DFT results

- Sc6MnGa5 (Immm): r2SCAN meta-GGA elastic stiffness constant C44 63.2 GPa, elastic stiffness constant C55 12.4 GPa, elastic stiffness constant C66 73.4 GPa
- Ba4GdIr3O12 (C2/m): r2SCAN meta-GGA V/N 14.8 Å^3/atom
- CsLiBaF4 (Cmcm): r2SCAN meta-GGA distance between the nearest lithium and fluorine atoms 1.88 angstrom, distance between the nearest barium and fluorine atoms 2.66 angstrom, distance between the nearest cesium and fluorine atoms 2.87 angstrom
- La4PTe3 (I4/mmm): r²SCAN+rVV10 EFG tensor eigenvalue V_zz for P -3.08 ×10²¹ V/m², P quadrupolar asymmetry parameter η_Q 0.00